1. half-Heusler LiZnAs (F-43m), electrons: HSE06 + SOC thermoelectric power (TEP) at 600 K with doping of 1e+18 per cubic centimetre -516 uV/K, thermoelectric power (TEP) at 600 K with doping of 1e+19 per cubic centimetre -323 uV/K, thermoelectric power (TEP) at 600 K with doping of 1e+20 per cubic centimetre -152 uV/K
2. VAgCaO4 (Pnma), hole carriers: HSE06 + SOC thermoelectric power (TEP) at 600 K with doping of 1e+18 per cubic centimetre 777 uV/K, thermoelectric power (TEP) at 600 K with doping of 1e+19 per cubic centimetre 579 uV/K, thermoelectric power (TEP) at 600 K with doping of 1e+20 per cubic centimetre 382 uV/K, thermoelectric power (TEP) at 600 K with doping of 1e+21 per cubic centimetre 189 uV/K
3. HfScCuSe4 (Imma), free carriers (electrons): r2SCAN + SOC (remark: The undoped crystal's own electrons and holes change the coefficient by 10 μV/K or more up to 10¹⁹ per cm³ at 300 K, up to 10¹⁹ at 600 K and up to 10²⁰ at 900 K, and the second set's often at heavier doping and lower temperature too. Those values hang on the gap, and on giving electrons and holes the same relaxation time. r2SCAN usually makes a gap too narrow. HSE06 gives these bands a gap of 0.47 eV) thermoelectric power (TEP) at 600 K with doping of 1e+18 per cubic centimetre -10 uV/K, thermoelectric power (TEP) at 600 K with doping of 1e+19 per cubic centimetre -47 uV/K, thermoelectric power (TEP) at 600 K with doping of 1e+20 per cubic centimetre -92 uV/K
4. ordered Sr0.5Ca0.5SnTe2 (P2/m), free carriers (electrons): r2SCAN + SOC thermoelectric power (TEP) at 600 K with doping of 1e+18 per cubic centimetre -496 uV/K, thermoelectric power (TEP) at 600 K with doping of 1e+19 per cubic centimetre -306 uV/K, thermoelectric power (TEP) at 600 K with doping of 1e+20 per cubic centimetre -165 uV/K, thermoelectric power (TEP) at 600 K with doping of 1e+21 per cubic centimetre -85 uV/K
5. NbOI3 (C2), holes: HSE06 + SOC thermoelectric power (TEP) at 600 K with doping of 1e+18 per cubic centimetre 658 uV/K, thermoelectric power (TEP) at 600 K with doping of 1e+19 per cubic centimetre 460 uV/K, thermoelectric power (TEP) at 600 K with doping of 1e+20 per cubic centimetre 264 uV/K, thermoelectric power (TEP) at 600 K with doping of 1e+21 per cubic centimetre 75 uV/K
6. Hg2OCl (C2/c), free carriers (electrons): r2SCAN + SOC thermoelectric power (TEP) at 600 K with doping of 1e+18 per cubic centimetre -687 uV/K, thermoelectric power (TEP) at 600 K with doping of 1e+19 per cubic centimetre -489 uV/K, thermoelectric power (TEP) at 600 K with doping of 1e+20 per cubic centimetre -292 uV/K, thermoelectric power (TEP) at 600 K with doping of 1e+21 per cubic centimetre -104 uV/K
7. rock-salt CsH (Fm-3m), free carriers (electrons): r2SCAN + SOC thermoelectric power (TEP) at 600 K with doping of 1e+18 per cubic centimetre -606 uV/K, thermoelectric power (TEP) at 600 K with doping of 1e+19 per cubic centimetre -408 uV/K, thermoelectric power (TEP) at 600 K with doping of 1e+20 per cubic centimetre -218 uV/K, thermoelectric power (TEP) at 600 K with doping of 1e+21 per cubic centimetre -72 uV/K
8. BaMo2O11Se2 (Cmc2_1), free carriers (electrons): r2SCAN + SOC thermoelectric power (TEP) at 600 K with doping of 1e+18 per cubic centimetre -709 uV/K, thermoelectric power (TEP) at 600 K with doping of 1e+19 per cubic centimetre -511 uV/K, thermoelectric power (TEP) at 600 K with doping of 1e+20 per cubic centimetre -313 uV/K, thermoelectric power (TEP) at 600 K with doping of 1e+21 per cubic centimetre -116 uV/K
9. tetragonal TlInSe2 (I4/mcm), holes: HSE06 + SOC thermoelectric power (TEP) at 600 K with doping of 1e+18 per cubic centimetre 500 uV/K, thermoelectric power (TEP) at 600 K with doping of 1e+19 per cubic centimetre 304 uV/K, thermoelectric power (TEP) at 600 K with doping of 1e+20 per cubic centimetre 127 uV/K
10. gamma-PbGe4O9, free carriers (electrons): HSE06 + SOC thermoelectric power (TEP) at 600 K with doping of 1e+18 per cubic centimetre -724 uV/K, thermoelectric power (TEP) at 600 K with doping of 1e+19 per cubic centimetre -525 uV/K, thermoelectric power (TEP) at 600 K with doping of 1e+20 per cubic centimetre -328 uV/K, thermoelectric power (TEP) at 600 K with doping of 1e+21 per cubic centimetre -138 uV/K
11. Al4GaAgS8 (P-42m), hole carriers: r2SCAN + SOC thermoelectric power (TEP) at 600 K with doping of 1e+18 per cubic centimetre 719 uV/K, thermoelectric power (TEP) at 600 K with doping of 1e+19 per cubic centimetre 520 uV/K, thermoelectric power (TEP) at 600 K with doping of 1e+20 per cubic centimetre 322 uV/K, thermoelectric power (TEP) at 600 K with doping of 1e+21 per cubic centimetre 128 uV/K
12. SrBiO5N (Cm), hole carriers: r2SCAN + SOC thermoelectric power (TEP) at 600 K with doping of 1e+18 per cubic centimetre 692 uV/K, thermoelectric power (TEP) at 600 K with doping of 1e+19 per cubic centimetre 494 uV/K, thermoelectric power (TEP) at 600 K with doping of 1e+20 per cubic centimetre 298 uV/K, thermoelectric power (TEP) at 600 K with doping of 1e+21 per cubic centimetre 120 uV/K
13. Sr3BO3P (P6_3/mmc), free carriers (electrons): HSE06 + SOC thermoelectric power (TEP) at 600 K with doping of 1e+18 per cubic centimetre -458 uV/K, thermoelectric power (TEP) at 600 K with doping of 1e+19 per cubic centimetre -268 uV/K, thermoelectric power (TEP) at 600 K with doping of 1e+20 per cubic centimetre -140 uV/K, thermoelectric power (TEP) at 600 K with doping of 1e+21 per cubic centimetre -104 uV/K
14. PtLa2CaO6 (P2_1/c), free carriers (electrons): HSE06 + SOC thermoelectric power (TEP) at 600 K with doping of 1e+18 per cubic centimetre -778 uV/K, thermoelectric power (TEP) at 600 K with doping of 1e+19 per cubic centimetre -579 uV/K, thermoelectric power (TEP) at 600 K with doping of 1e+20 per cubic centimetre -382 uV/K, thermoelectric power (TEP) at 600 K with doping of 1e+21 per cubic centimetre -190 uV/K
15. AgCuZnSnSe4 (I-4), electrons: r2SCAN + SOC (remark: The undoped crystal's own electrons and holes change the coefficient by 10 μV/K or more up to 10¹⁸ per cm³ at 600 K and up to 10¹⁹ at 900 K, and the second set's often at heavier doping and lower temperature too. Those values hang on the gap, and on giving electrons and holes the same relaxation time. r2SCAN usually makes a gap too narrow. HSE06 gives these bands a gap of 0.75 eV) thermoelectric power (TEP) at 600 K with doping of 1e+18 per cubic centimetre -111 uV/K, thermoelectric power (TEP) at 600 K with doping of 1e+19 per cubic centimetre -111 uV/K, thermoelectric power (TEP) at 600 K with doping of 1e+20 per cubic centimetre -99 uV/K
16. SnAu2Cs2S4 (Fddd), hole carriers: HSE06 + SOC thermoelectric power (TEP) at 600 K with doping of 1e+18 per cubic centimetre 732 uV/K, thermoelectric power (TEP) at 600 K with doping of 1e+19 per cubic centimetre 533 uV/K, thermoelectric power (TEP) at 600 K with doping of 1e+20 per cubic centimetre 336 uV/K, thermoelectric power (TEP) at 600 K with doping of 1e+21 per cubic centimetre 144 uV/K
17. In4BiAgS8 (R3m), hole carriers: r2SCAN + SOC (remark: The undoped crystal's own electrons and holes change the coefficient by 10 μV/K or more up to 10¹⁸ per cm³ at 300 K, up to 10¹⁹ at 600 K and up to 10²⁰ at 900 K, and the second set's often at heavier doping and lower temperature too. Those values, of which some even have their sign reversed, hang on the gap, and on giving electrons and holes the same relaxation time. r2SCAN usually makes a gap too narrow. HSE06 gives these bands a gap of 0.66 eV) thermoelectric power (TEP) at 600 K with doping of 1e+18 per cubic centimetre -155 uV/K, thermoelectric power (TEP) at 600 K with doping of 1e+19 per cubic centimetre 206 uV/K, thermoelectric power (TEP) at 600 K with doping of 1e+20 per cubic centimetre 309 uV/K, thermoelectric power (TEP) at 600 K with doping of 1e+21 per cubic centimetre 107 uV/K
18. AlK3F6 (Fm-3m), free carriers (electrons): r2SCAN + SOC thermoelectric power (TEP) at 600 K with doping of 1e+18 per cubic centimetre -507 uV/K, thermoelectric power (TEP) at 600 K with doping of 1e+19 per cubic centimetre -311 uV/K, thermoelectric power (TEP) at 600 K with doping of 1e+20 per cubic centimetre -134 uV/K
19. InAlO3 (P63/mmc), electrons: r2SCAN + SOC thermoelectric power (TEP) at 600 K with doping of 1e+18 per cubic centimetre -426 uV/K, thermoelectric power (TEP) at 600 K with doping of 1e+19 per cubic centimetre -233 uV/K, thermoelectric power (TEP) at 600 K with doping of 1e+20 per cubic centimetre -84 uV/K
20. Mo2ZrO8 (C2/m), free carriers (electrons): HSE06 + SOC thermoelectric power (TEP) at 600 K with doping of 1e+18 per cubic centimetre -640 uV/K, thermoelectric power (TEP) at 600 K with doping of 1e+19 per cubic centimetre -443 uV/K, thermoelectric power (TEP) at 600 K with doping of 1e+20 per cubic centimetre -255 uV/K, thermoelectric power (TEP) at 600 K with doping of 1e+21 per cubic centimetre -114 uV/K
21. irarsite (IrAsS) (P2_13), free carriers (electrons): HSE06 + SOC thermoelectric power (TEP) at 600 K with doping of 1e+18 per cubic centimetre -578 uV/K, thermoelectric power (TEP) at 600 K with doping of 1e+19 per cubic centimetre -383 uV/K, thermoelectric power (TEP) at 600 K with doping of 1e+20 per cubic centimetre -217 uV/K, thermoelectric power (TEP) at 600 K with doping of 1e+21 per cubic centimetre -140 uV/K
22. TaAlO4 (Pnc2), hole carriers: HSE06 + SOC thermoelectric power (TEP) at 600 K with doping of 1e+18 per cubic centimetre 717 uV/K, thermoelectric power (TEP) at 600 K with doping of 1e+19 per cubic centimetre 519 uV/K, thermoelectric power (TEP) at 600 K with doping of 1e+20 per cubic centimetre 322 uV/K, thermoelectric power (TEP) at 600 K with doping of 1e+21 per cubic centimetre 141 uV/K
23. ordered In0.5Ga1.5O3 (P-1), free carriers (electrons): r2SCAN + SOC thermoelectric power (TEP) at 600 K with doping of 1e+18 per cubic centimetre -405 uV/K, thermoelectric power (TEP) at 600 K with doping of 1e+19 per cubic centimetre -215 uV/K, thermoelectric power (TEP) at 600 K with doping of 1e+20 per cubic centimetre -71 uV/K
24. Ca(OH)2 (P21/c), holes: r2SCAN + SOC thermoelectric power (TEP) at 600 K with doping of 1e+18 per cubic centimetre 803 uV/K, thermoelectric power (TEP) at 600 K with doping of 1e+19 per cubic centimetre 605 uV/K, thermoelectric power (TEP) at 600 K with doping of 1e+20 per cubic centimetre 407 uV/K, thermoelectric power (TEP) at 600 K with doping of 1e+21 per cubic centimetre 211 uV/K